At the WC level, SrAg2S2 in I4/mmm (remark: doubtful) shows a reciprocal of the direction-averaged inverse hole effective mass of 0.559 mₑ.
According to r²SCAN, IrZnCuGa in F-43m has a mass per unit volume of 12.10 g/cc, an average nearest-neighbor distance of 2.592 Å, a lattice constant a of 5.987 Å and an average distance from the Zn site to its 8 nearest neighbors of 2.592 Å.
At the LDA level, tetragonal SiS2 (+1.6% (110) biaxial strain, out-of-plane dimension fixed) shows a theoretical band gap of 2.5 eV.
At the vdW-DF3-opt2 level, cubic YScPd2 in Fm-3m shows a lowest optical phonon frequency at Γ (imaginary shown as negative) of 75.94 1/cm.
At the SevenNet-l3i5 (machine-learned potential) level, cubic Mg3GaC in Pm-3m shows a B_0 of 65 GPa.
According to r2SCAN+D3(BJ), trigonal ZnAl2SnO6 in P-3m1 (+1.6% equibiaxial strain in (0001)) has a V/N of 11 Å³/atom.
According to PET-OMat-S (machine-learned potential), Ni2Ge in P63/mmc (-1% biaxial strain in the (0001) plane) (remark: without LO-TO splitting) has an ω_max(Γ) of 308 1/cm.
At the r²SCAN level, Rh2In3 in P-3m1 (remark: without LO-TO splitting) shows an ω_max(Γ) of 195 1/cm.
According to MS0, tetragonal CoPtNi2N in P4/mmm (remark: not the ground state; doubtful: it includes the strain energy of another functional's geometry) has a heat of formation of 0.0 eV/atom.
At the PBEsol level, tetragonal Be4CdTe5 in I-4m2 (-0.8% axial strain in the [001] direction) shows an elastic strain energy of 0.312 meV atom⁻¹ and an applied uniaxial stress (σ > 0 for tension) of -0.512 GPa.
According to HSE06, rhombohedral Y3MoO6 in R-3 has a heat of formation of -3.2 eV/atom.
According to HSE06, orthorhombic In4AlN4As in Imm2 has a V/N of 17 Å³/atom.